Simulation summary

compound  space group  case  theory  DOS near E_F (about ±0.4 eV) [states/eV per atom]
CuZn8  I4/mmm  -  DFT (LDA)  0.300
ordered Nb3Al0.5Ga0.5  Pm-3  neutral aluminum vacancy (V_Al), periodic cell with 32 atoms  DFT-PBEsol  1.277